Computed values

We ran ωB97M-V/SMD//B3LYP-D4 on the SiO$_2$ model cluster Si(OH)$_2$F-OSiH$_3$ at the first transition state of its silicon–oxygen bond cleavage by HF in aqueous medium (1 further explicit water, etchant at 1 mol/L, associative path; at this point: Si-F forms and 2 H transfers) and found that its Si(central)–O(leaving) Wiberg index is 0.71, its IAO net charge q(Si) of the central atom is 1.97 e, its leaving-oxygen IAO charge is -1.02 e and its Wiberg bond index (WBI) for the incipient Si–F bond is 0.24. We ran ωB97M-V/SMD//B3LYP-D4 on the first transition state in the aqueous cleavage of the Si-O bond of SiF3-OAl(OH)3⁻ (a cluster model of a silicate of Al) by H3PO4 (3 further explicit waters, etchant at 1 mol/L, associative path; at this point: Si-O forms) and found that its Si(central)–O(leaving) Wiberg index is 0.86, its IAO net charge q(Si) of the central atom is 2.03 e, its leaving-oxygen IAO charge is -1.06 e and its Wiberg bond index (WBI) for the incipient Si–O bond is 0.24. We ran ωB97M-V/SMD//B3LYP-D4 on the second intermediate in the aqueous cleavage of the Si-O bond of SiF3-OZr(OH)3 (a cluster model of a silicate of Zr) by HF2⁻ (3 further explicit waters, etchant at 1 mol/L, associative path; at this point: adduct) and found that its Si(central)–O(leaving) Wiberg index is 0.66, its IAO net charge q(Si) of the central atom is 2.05 e and its leaving-oxygen IAO charge is -0.87 e. When the second transition state in the aqueous cleavage of the Si-O bond of Si(OH)3-OC(O)CH3 (a cluster model of deposited SiO2) by HF (3 further explicit waters, etchant at 1 mol/L, associative path; at this point: H transfer) is calculated with ωB97M-V/SMD//B3LYP-D4, the Si(central)–O(leaving) Wiberg index is 0.44, the IAO net charge q(Si) of the central atom is 1.94 e and the leaving-oxygen IAO charge is -0.66 e. When the intermediate formed during Si–O scission of Si(OSiH$_3$)(OH)$_2$-OSiH$_3$ (SiO$_2$ model cluster) by HF$_2$⁻ in water (no further explicit waters, etchant at 1 mol/L, associative path; at this point: adduct) is calculated with ωB97M-V/SMD//B3LYP-D4, the Si(central)–O(leaving) Wiberg index is 0.66, the IAO net charge q(Si) of the central atom is 1.90 e, the leaving-oxygen IAO charge is -1.03 e and the Wiberg bond order (WBO) of the new silicon–fluorine bond is 0.45. When the fourth transition state in the aqueous cleavage of the Si-O bond of Si(NH2)3-OSiH3 (a cluster model of silicon oxynitride) by H2PO4⁻ (3 further explicit waters, etchant at 1 mol/L, associative path; at this point: Si-O forms) is calculated with ωB97M-V/SMD//B3LYP-D4, the Si(central)–O(leaving) Wiberg index is 0.69, the IAO net charge q(Si) of the central atom is 1.80 e, the leaving-oxygen IAO charge is -1.02 e and the Wiberg bond index (WBI) for the incipient Si–O bond is 0.10. When the first transition state in the aqueous cleavage of the Si-O bond of Si(OSiH3)2(O⁻)-OSiH3 (a cluster model of SiO2 in an alkali) by H3PO4 (3 further explicit waters, etchant at 1 mol/L, associative path; at this point: Si-O forms) is calculated with ωB97M-V/SMD//B3LYP-D4, the Si(central)–O(leaving) Wiberg index is 0.70, the IAO net charge q(Si) of the central atom is 1.88 e, the leaving-oxygen IAO charge is -1.01 e and the Wiberg bond index (WBI) for the incipient Si–O bond is 0.22. We ran ωB97M-V/SMD//B3LYP-D4 on the second transition state in the aqueous cleavage of the Si-O bond of Si(OH)3-OH by acid hydrolysis with H3O⁺ (2 further explicit waters, etchant at 1 mol/L, associative path; at this point: Si-O breaks and H transfer) and found that its Si(central)–O(leaving) Wiberg index is 0.28, its IAO net charge q(Si) of the central atom is 1.91 e and its leaving-oxygen IAO charge is -0.69 e. We ran ωB97M-V/SMD//B3LYP-D4 on the second transition state in the aqueous cleavage of the Si-O bond of Si(OSiH3)(OH)2-OH (a cluster model of SiO2) by F⁻ with NH4⁺ (3 further explicit waters, etchant at 1 mol/L, its parts already together, associative path; at this point: 2 H transfers) and found that its Si(central)–O(leaving) Wiberg index is 0.50, its IAO net charge q(Si) of the central atom is 1.91 e and its leaving-oxygen IAO charge is -0.80 e. When the first intermediate (IM1) of the aqueous Si(OH)$_2$F-OSiH$_3$ + HF reaction (Si–O cleavage, SiO$_2$ cluster model) (6 further explicit waters, etchant at 1 mol/L, associative path; at this point: adduct) is calculated with ωB97M-V/SMD//B3LYP-D4, the Si(central)–O(leaving) Wiberg index is 0.68, the IAO net charge q(Si) of the central atom is 1.94 e and the leaving-oxygen IAO charge is -1.02 e. When the fourth transition state in the aqueous cleavage of the Si-O bond of Si(OH)3-OSi(OH)3 (a cluster model of SiO2) by HF (1 further explicit water, etchant at 1 mol/L, associative path; at this point: Si-O breaks) is calculated with ωB97M-V/SMD//B3LYP-D4, the Si(central)–O(leaving) Wiberg index is 0.21, the IAO net charge q(Si) of the central atom is 1.96 e and the leaving-oxygen IAO charge is -0.88 e. When the first transition state in the aqueous cleavage of the Si-O bond of SiF3-OZr(OH)3 (a cluster model of a silicate of Zr) by water (3 further explicit waters, in pure water, associative path; at this point: Si-O forms and H transfer) is calculated with ωB97M-V/SMD//B3LYP-D4, the Si(central)–O(leaving) Wiberg index is 0.81, the IAO net charge q(Si) of the central atom is 2.00 e, the leaving-oxygen IAO charge is -0.99 e and the Wiberg bond index (WBI) for the incipient Si–O bond is 0.41. When the first intermediate (IM1) of the aqueous Si(OSiH$_3$)F$_2$-OSiH$_3$ + H$_3$PO$_4$ reaction (Si–O cleavage, SiO$_2$ cluster model) (2 further explicit waters, etchant at 1 mol/L, associative path; at this point: adduct) is calculated with ωB97M-V/SMD//B3LYP-D4, the Si(central)–O(leaving) Wiberg index is 0.68, the IAO net charge q(Si) of the central atom is 1.97 e and the leaving-oxygen IAO charge is -1.00 e. We ran ωB97M-V/SMD//B3LYP-D4 on the TS2 structure for aqueous-phase Si–O scission of Si(OH)$_3$-OSiH$_3$ (a molecular model of SiO$_2$) by the OH⁻ anion (6 further explicit waters, etchant at 1 mol/L, associative path; at this point: Si-O breaks) and found that its Si(central)–O(leaving) Wiberg index is 0.25, its IAO net charge q(Si) of the central atom is 1.88 e and its leaving-oxygen IAO charge is -1.03 e. When the SiO$_2$ model cluster Si(OH)$_3$-OSi(OH)$_2$F at the first transition state of its silicon–oxygen bond cleavage by H$_3$PO$_4$ in aqueous medium (3 further explicit waters, etchant at 1 mol/L, associative path; at this point: Si-O forms and 2 H transfers) is calculated with ωB97M-V/SMD//B3LYP-D4, the Si(central)–O(leaving) Wiberg index is 0.69, the IAO net charge q(Si) of the central atom is 1.91 e, the leaving-oxygen IAO charge is -1.02 e and the Wiberg bond index (WBI) for the incipient Si–O bond is 0.25. When the second transition state in the aqueous cleavage of the Si-O bond of Si(OH)F2-OSiH3 (a cluster model of SiO2) by F⁻ (4 further explicit waters, etchant at 1 mol/L, associative path; at this point: Si-O forms) is calculated with ωB97M-V/SMD//B3LYP-D4, the Si(central)–O(leaving) Wiberg index is 0.65, the IAO net charge q(Si) of the central atom is 1.97 e, the leaving-oxygen IAO charge is -1.03 e and the Wiberg bond index (WBI) for the incipient Si–O bond is 0.10. When the second intermediate in the aqueous cleavage of the Si-O bond of Si(OH)F2-OH by HF2⁻ (3 further explicit waters, etchant at 1 mol/L, associative path; at this point: adduct) is calculated with ωB97M-V/SMD//B3LYP-D4, the Si(central)–O(leaving) Wiberg index is 0.79 and the leaving-oxygen IAO charge is -0.95 e. We ran ωB97M-V/SMD//B3LYP-D4 on the intermediate in the aqueous cleavage of the Si-O bond of Si(OH)3-OC(O)CH3 (a cluster model of deposited SiO2) by HF2⁻ (3 further explicit waters, etchant at 1 mol/L, associative path; at this point: adduct) and found that its Si(central)–O(leaving) Wiberg index is 0.42, its IAO net charge q(Si) of the central atom is 1.91 e, its leaving-oxygen IAO charge is -0.66 e and its Wiberg bond order (WBO) of the new silicon–fluorine bond is 0.50. When the first reaction intermediate formed when the HF$_2$⁻ ion cleaves the Si-O bond of Si(OSiH$_3$)F$_2$-OSiH$_3$ (a model cluster for SiO$_2$) in aqueous solution (2 further explicit waters, etchant at 1 mol/L, associative path; at this point: adduct) is calculated with ωB97M-V/SMD//B3LYP-D4, the Si(central)–O(leaving) Wiberg index is 0.66, the IAO net charge q(Si) of the central atom is 1.99 e and the leaving-oxygen IAO charge is -1.01 e. We ran ωB97M-V/SMD//B3LYP-D4 on aqueous Si(OH)3-OSi(NH2)3 (before any attack on the bond shown by the dash) and found that its Si(central)–O(leaving) Wiberg index is 0.72, its IAO net charge q(Si) of the central atom is 1.95 e, its leaving-oxygen IAO charge is -1.03 e, its HOMO energy is -9.578 eV and its LUMO energy (may be a diffuse state) is 0.594 eV. We ran ωB97M-V/SMD//B3LYP-D4 on the first intermediate in the aqueous cleavage of the Si-O bond of SiF3-OSi(OH)3 (a cluster model of SiO2) by HF (4 further explicit waters, etchant at 1 mol/L, associative path; at this point: adduct) and found that its Si(central)–O(leaving) Wiberg index is 0.68, its IAO net charge q(Si) of the central atom is 2.05 e and its leaving-oxygen IAO charge is -1.03 e. When the first intermediate in the aqueous cleavage of the Si-O bond of Si(OH)2F-OSiH3 (a cluster model of SiO2) by water (6 further explicit waters, in pure water, associative path; at this point: adduct) is calculated with ωB97M-V/SMD//B3LYP-D4, the Si(central)–O(leaving) Wiberg index is 0.69, the IAO net charge q(Si) of the central atom is 1.92 e and the leaving-oxygen IAO charge is -1.02 e. When the third transition state in the aqueous cleavage of the Si-O bond of Si(OSiH3)(OH)F-OSiH3 (a cluster model of SiO2) by HF with HCl (3 further explicit waters, etchant at 1 mol/L, its parts already together, associative path; at this point: Si-O breaks) is calculated with ωB97M-V/SMD//B3LYP-D4, the Si(central)–O(leaving) Wiberg index is 0.23, the IAO net charge q(Si) of the central atom is 2.00 e and the leaving-oxygen IAO charge is -0.85 e. We ran ωB97M-V/SMD//B3LYP-D4 on the third transition state in the aqueous cleavage of the Si-O bond of Si(OH)3-OGa(OH)2(H2O) (a cluster model of a silicate of Ga) by acid hydrolysis with H3O⁺ (3 further explicit waters, etchant at 1 mol/L, associative path; at this point: Si-O breaks) and found that its Si(central)–O(leaving) Wiberg index is 0.19.